DFT results

| Compound | Space group | Method | Remark | Result |
|---|---|---|---|---|
| Hg1 O5 Si2 | P21/c, no. 14 | r2SCAN0 | - | static dielectric constant 4.5 |
| Al1 Ge1 Ti1 | Cmcm, no. 63 | r2SCAN | - | shear modulus 84 GPa; Young's modulus 203 GPa |
| PHF4 | Pnma | r2SCAN+rVV10 | - | net magnetic moment 0.00 μB/atom |
| Nb1 Re1 S6 W1 | P21/m, no. 11 | r2SCAN | - | density 6.26 g/cm³; energy above competing phases -59 meV/atom; cohesive energy 5.40 eV/atom |
| Br9 Mg1 Rb3 Ti1 | P3m1, no. 156 | r2SCAN | - | density 3.81 g/cm³; energy above competing phases 56 meV/atom; cohesive energy 3.17 eV/atom |
| Ba1 O1 S1 Zn1 | P63mc, no. 186 | r2SCAN | - | theoretical least direct gap 2.88 eV |
| Ba4 Ca1 Co2 N4 | P21/c, no. 14 | r2SCAN | the magnetic order is undecided | net magnetic moment 0.36 μB/atom |
| Cd1 Ga2 P4 Sn1 | I-4, no. 82 | QSGW with the vertex | - | band gap by QSGW with the vertex 1.78 eV; least direct gap by QSGW with the vertex 1.78 eV |
| Ag2GeO3 | P42/n | r2SCAN+rVV10 | - | shear modulus 17 GPa; Young's modulus 49 GPa |
| Ag4 Cs7 | C2/m, no. 12 | PBEsol | - | formation energy 0.05 eV/atom |
| Ga2 Mo1 O6 | P42/mnm, no. 136 | r2SCAN | - | shear modulus 104 GPa; Young's modulus 269 GPa |
| (11-20) Al1 Be4 Pt1 surface | P-6m2, no. 187 | r2SCAN | - | work function 4.37 eV |